Simulation summary

Calculations on a Ga atom (bonded to 4 O; 2.34 Å from the defect) at interstitial H (charge +1; as a hydroxyl; nearest metals Ga at 2.3 Å, Ga at 2.5 Å, Ga at 2.6 Å, In at 2.8 Å and In at 2.9 Å) in amorphous In-Ga-O with In:Ga = 1:2 with DFT (r2SCAN) (remark: such values missed their lab check; a learned potential made the glass) yield a ⁷¹Ga quadrupole coupling constant (C_Q) of 26.5 MHz and a quadrupolar asymmetry parameter ηQ of 0.83.
Calculations on a Ga atom (bonded to 4 O; 3.65 Å from the defect) at an O vacancy (charge +2; the missing O was bonded to 2 Ga and 1 Zn; nearest metals Zn at 2.2 Å, In at 2.5 Å, Ga at 2.7 Å, Ga at 3.0 Å and Zn at 3.2 Å) in a-InGaZnO (In:Ga:Zn = 2:3:1) with HSE06 on r²SCAN geometries (remark: such values missed their lab check; a learned potential made the glass) yield a ⁷¹Ga quadrupole coupling constant (C_Q) of 5.7 MHz.
Calculations on a Ga atom (bonded to 4 O at 1.83 to 1.90 Å) in amorphous Ga2O3 (no defects, quench #6) with LAK on r²SCAN geometries (remark: such values missed their lab check; a learned potential made the glass) yield a ⁷¹Ga quadrupole coupling constant (C_Q) of 16.0 MHz.
Calculations on a Ga atom (bonded to 4 O; 3.20 Å from the defect) at interstitial H (charge -1; as a hydroxyl; nearest metals Ga at 2.6 Å, Ga at 2.6 Å, Ga at 2.7 Å, Ga at 2.8 Å and Ga at 3.0 Å) in amorphous In-Ga oxide (In:Ga = 1:5) with DFT (r2SCAN) (remark: such values missed their lab check; a learned potential made the glass; metals trap two of the electrons, and in HSE06 such forms are almost never as stable as charge +1; includes a lasting rearrangement of the glass) yield a ⁷¹Ga quadrupole coupling constant (C_Q) of -16.3 MHz and a quadrupolar asymmetry parameter ηQ of 0.34.
With DFT (r2SCAN), we obtain for a Ga atom (bonded to 4 O; 3.04 Å from the defect) at an O vacancy holding one H (charge +1; as H on metal; the missing O was bonded to 2 In and 2 Zn; nearest metals In at 1.9 Å, Zn at 2.0 Å, Zn at 2.2 Å, In at 3.0 Å and Ga at 3.0 Å) in a-InGaZnO (In:Ga:Zn = 1:1:4) (remark: such values missed their lab check; a learned potential made the glass) a ⁷¹Ga quadrupole coupling constant (C_Q) of 16.3 MHz and a quadrupolar asymmetry parameter ηQ of 0.37.
Calculations on a Ga atom (bonded to 4 O; 3.65 Å from the defect) at interstitial H (charge +1; as a hydroxyl; nearest metals In at 2.6 Å, Zn at 2.7 Å, In at 2.7 Å, Ga at 2.7 Å and In at 3.0 Å) in amorphous In-Ga-Zn oxide (In:Ga:Zn = 2:1:2) with LAK on r²SCAN geometries (remark: such values missed their lab check; a learned potential made the glass) yield a ⁷¹Ga quadrupole coupling constant (C_Q) of 18.2 MHz.
Calculations on a Ga atom (bonded to 4 O; to 5 O without the defect; 2.72 Å from the defect) at interstitial H (charge -1; as a hydroxyl; nearest metals Ga at 2.3 Å, Zn at 2.5 Å, Ga at 2.7 Å, Zn at 2.8 Å and Ga at 2.9 Å) in amorphous Ga-Zn-O with Ga:Zn = 2:1 with LAK on r²SCAN geometries (remark: such values missed their lab check; a learned potential made the glass; metals trap two of the electrons) yield a ⁷¹Ga quadrupole coupling constant (C_Q) of -13.9 MHz.
With HSE06 on r²SCAN geometries, we obtain for a Ga atom (bonded to 4 O; 3.79 Å from the defect) at an O vacancy with one H 4.0 Å away (charge -1; as H on metal; the missing O was bonded to 4 In; the metals nearest to the vacant site are In at 1.7 Å, In at 1.9 Å, In at 2.0 Å, Zn at 3.7 Å and Ga at 3.8 Å) in amorphous In-Ga-Zn oxide (In:Ga:Zn = 4:1:1) (remark: such values missed their lab check; a learned potential made the glass; metals trap two of the electrons, and in HSE06 such forms are almost never as stable as charge +1) a ⁷¹Ga quadrupole coupling constant (C_Q) of 11.7 MHz.
Calculations on a Ga atom (bonded to 5 O at 1.84 to 2.01 Å) in amorphous In-Ga oxide (In:Ga = 1:1) (defect-free, quenched sample 6) with r²SCAN with semicore states (remark: such values missed their lab check; a learned potential made the glass; the sign means little, as η is near 1) yield a ⁷¹Ga quadrupole coupling constant (C_Q) of -14.9 MHz.
Calculations on a Ga atom (bonded to 4 O at 1.81 to 1.87 Å) in amorphous Ga-Zn-O with Ga:Zn = 5:1 (no defects, quench #4) with r²SCAN with semicore states (remark: such values missed their lab check; a learned potential made the glass) yield a ⁷¹Ga quadrupole coupling constant (C_Q) of 14.2 MHz.
With LAK on r²SCAN geometries, we obtain for a Ga atom (bonded to 5 O; 2.69 Å from the defect) at interstitial H (charge +1; as a hydroxyl; nearest metals Ga at 2.4 Å, In at 2.6 Å, Ga at 2.7 Å, Ga at 2.7 Å and In at 3.2 Å) in amorphous In-Ga-Zn oxide (In:Ga:Zn = 3:2:1) (remark: such values missed their lab check; a learned potential made the glass) a ⁷¹Ga quadrupole coupling constant (C_Q) of 16.7 MHz.
With LAK on r²SCAN geometries, we obtain for a Ga atom (bonded to 5 O at 1.86 to 2.03 Å) in a-InGaZnO (In:Ga:Zn = 1:4:1) (no defects, quench #3) (remark: such values missed their lab check; a learned potential made the glass; the sign means little, as η is near 1) a ⁷¹Ga quadrupole coupling constant (C_Q) of -9.0 MHz.
With LAK on r²SCAN geometries, we obtain for a Ga atom (bonded to 4 O; 2.84 Å from the defect) at interstitial H (charge +1; as a hydroxyl; nearest metals Ga at 2.3 Å, In at 2.5 Å, Ga at 2.8 Å, In at 2.9 Å and Zn at 3.0 Å) in amorphous In-Ga-Zn oxide (In:Ga:Zn = 5:1:3) (remark: such values missed their lab check; a learned potential made the glass; includes a lasting rearrangement of the glass) a ⁷¹Ga quadrupole coupling constant (C_Q) of 17.3 MHz.
With DFT (r2SCAN), we obtain for a Ga atom (neighbours O at 1.82, 1.85 and 1.89 Å; H at 1.55 Å; nearest metal Zn at 2.97 Å; 1.55 Å from the defect) at an O vacancy holding two H (charge 0; as two H on metals; the missing O was bonded to 2 Ga and 1 Zn; nearest metals Zn at 1.7 Å, Ga at 2.3 Å, Ga at 2.3 Å, Zn at 3.4 Å and Ga at 3.4 Å) in amorphous Ga-Zn oxide (Ga:Zn = 1:2) (remark: such values missed their lab check; a learned potential made the glass) a ⁷¹Ga quadrupole coupling constant (C_Q) of -18.4 MHz and a quadrupolar asymmetry parameter ηQ of 0.66.
With HSE06 on r²SCAN geometries, we obtain for a Ga atom (with a share of the trapped electrons; neighbours O at 1.85, 1.89 and 2.00 Å; nearest metal Ga at 2.56 Å; 1.57 Å from the defect) at an O vacancy (charge 0; the missing O was bonded to 1 In, 2 Ga and 1 Zn; nearest metals Ga at 1.6 Å, Ga at 1.6 Å, In at 2.2 Å, Zn at 2.4 Å and In at 3.7 Å) in a-InGaZnO (In:Ga:Zn = 2:1:1) (remark: such values missed their lab check; a learned potential made the glass) a ⁷¹Ga quadrupole coupling constant (C_Q) of -20.1 MHz and a quadrupolar asymmetry parameter ηQ of 0.86.
Calculations on a Ga atom (bonded to 4 O; 3.69 Å from the defect) at an O vacancy holding two H (charge 0; as two H on metals; the missing O was bonded to 1 Ga and 3 Zn; nearest metals Zn at 1.6 Å, Ga at 2.0 Å, Zn at 2.2 Å, Zn at 2.3 Å and Ga at 3.3 Å) in amorphous Ga-Zn oxide (Ga:Zn = 1:5) with DFT (r2SCAN) (remark: such values missed their lab check; a learned potential made the glass) yield a ⁷¹Ga quadrupole coupling constant (C_Q) of 16.3 MHz and a quadrupolar asymmetry parameter ηQ of 0.23.
With LAK on r²SCAN geometries, we obtain for a Ga atom (bonded to 5 O; 2.29 Å from the defect) at an O vacancy (charge 0; the missing O was bonded to 2 In and 2 Ga; nearest metals In at 1.8 Å, Ga at 1.8 Å, In at 2.1 Å, Ga at 2.3 Å and Ga at 3.7 Å) in amorphous In-Ga-O with In:Ga = 2:1 (remark: such values missed their lab check; a learned potential made the glass) a ⁷¹Ga quadrupole coupling constant (C_Q) of 16.9 MHz.
Calculations on a Ga atom (bonded to 5 O; to 4 O without the defect; 3.47 Å from the defect) at interstitial H (charge +1; as a hydroxyl; nearest metals Ga at 2.4 Å, Zn at 2.5 Å, Ga at 3.2 Å, Ga at 3.3 Å and In at 3.4 Å) in InGaZnO4 (amorphous, quench rate = 270 K/ps) with DFT (r2SCAN) (remark: such values missed their lab check; a learned potential made the glass) yield a ⁷¹Ga quadrupole coupling constant (C_Q) of -6.2 MHz and a quadrupolar asymmetry parameter ηQ of 0.65.
With HSE06 on r²SCAN geometries, we obtain for a Ga atom (bonded to 5 O; 3.31 Å from the defect) at an O vacancy holding two H (charge 0; as two H on metals; the missing O was bonded to 1 Ga and 3 Zn; nearest metals Zn at 1.7 Å, Zn at 2.0 Å, Ga at 2.3 Å, Zn at 2.9 Å and Ga at 3.2 Å) in amorphous In-Ga-Zn oxide (In:Ga:Zn = 1:3:2) (remark: such values missed their lab check; a learned potential made the glass) a ⁷¹Ga quadrupole coupling constant (C_Q) of -7.2 MHz.
With r²SCAN with semicore states, we obtain for a Ga atom (bonded to 4 O at 1.82 to 1.88 Å) (the lower in coupling of 2 such) in amorphous Ga-Zn-O with Ga:Zn = 1:1 (no defects, quench #3) (remark: such values missed their lab check; a learned potential made the glass; the sign means little, as η is near 1) a ⁷¹Ga quadrupole coupling constant (C_Q) of -13.4 MHz.
Calculations on a Ga atom (bonded to 4 O; 2.55 Å from the defect) at an O vacancy (charge +2; the missing O was bonded to 2 Ga and 2 Zn; nearest metals Ga at 2.1 Å, Zn at 2.2 Å, Zn at 2.5 Å, Ga at 2.6 Å and Ga at 3.4 Å) in a-InGaZnO (In:Ga:Zn = 1:2:1) with HSE06 on r²SCAN geometries (remark: such values missed their lab check; a learned potential made the glass) yield a ⁷¹Ga quadrupole coupling constant (C_Q) of -16.5 MHz.